First-principles data

- Lu$_2$GeBr$_2$ in No. 164: HSE06+D3(BJ) calculated bandgap energy 0.48 eV
- Ga$_3$AlTeSe$_3$ in No. 156, at 3 GPa: HSE06+D3 V/N 24.1 Å³ per atom
- C$_7$H$_6$ClNO$_2$ in No. 2, at 1.5 GPa: TASK calculated minimum direct energy gap 4.154 eV
- Ca$_2$WSeO$_8$ in No. 13, +1.5% uniaxial strain along [100]: HSE06 V/N 13.0 Å³ per atom
- H$_4$NiO$_2$F$_2$ in No. 12: vdW-DF largest on-site spin moment 1.702 Bohr magnetons
- CoNiW2P4 in P-3m1: LDA electronic DOS in a window of about ±0.2 eV centered on the Fermi energy 0.309 states/eV per atom
- Y$_2$TaMoCSi$_2$ in No. 8, on the lattice of Y2CrMoCSi2: PBEsol electronic DOS in a window of about ±0.2 eV centered on the Fermi energy 0.441 states/eV per atom
- V7Rh in Im-3m: BEEF-vdW Poisson's ratio (Voigt–Reuss–Hill average) 0.399
- Sc$_4$PtNi$_2$Ga in No. 166: MACE-MPA-0 (machine-learned potential) V/N 17.2 Å³ per atom
- GdInS$_2$ in No. 166: HSE06 calculated bandgap energy 1.62 eV
- MnCo$_2$ in No. 227: PBEsol V/N 11.6 Å³ per atom
- Hf$_2$SnV$_2$Te$_{10}$ in No. 164: PBEsol+SOC total magnetic moment per atom 0.18 Bohr magnetons per atom